First-principles data

hexagonal barium gold phosphide (BaAuP) (P6<sub>3</sub>/mmc, hexagonal) by HSEsol → formation energy from the elements -1.00 eV atom⁻¹
tetragonal beryllium gallium telluride (BeGa<sub>2</sub>Te<sub>2</sub>) (P-4m2, tetragonal) by r²SCAN+rVV10 → formation energy from the elements -0.24 eV atom⁻¹
Ru2SO6 (P-1) by r²SCAN+rVV10 → average volume per atom 12.1 Å^3/atom
rhombohedral copper cobalt oxide (Cu<sub>2</sub>Co<sub>3</sub>O<sub>4</sub>) (R-3m, rhombohedral) by r²SCAN+U → calculated band-gap energy 0.00 eV
orthorhombic GeSe<sub>2</sub> (Pna2<sub>1</sub>, orthorhombic) by r²SCAN+rVV10 → volumetric mass density 4.78 g/cc, cohesive energy of the solid 3.43 eV atom⁻¹; vs expt.: GeSe2 (amorphous): density 4.16 g/cm³ (293 K); GeSe2 (phase not stated): cohesive energy 3.14 eV per atom (heats of formation)
monoclinic magnesium zirconium tin oxide (MgZrSnO<sub>4</sub>) (Pc, monoclinic) by r²SCAN+rVV10 → average volume per atom 13.5 Å^3/atom
monoclinic Sb<sub>2</sub>O<sub>5</sub> (C2/c, monoclinic) by diffusion Monte Carlo on cohesion (with LDA's fixed nodes) → E<sub>coh</sub> (DMC) 4.25 eV atom⁻¹; vs expt.: cohesive energy 4.2 eV per atom
monoclinic hafnium oxide (Hf<sub>3</sub>O<sub>4</sub>) (P2/m, monoclinic) by r2SCAN → volumetric mass density 10.20 g/cc, formation energy with respect to competing phases 80 meV per atom, cohesive energy of the solid 7.54 eV atom⁻¹, DOS at the Fermi level 0.11 per eV per atom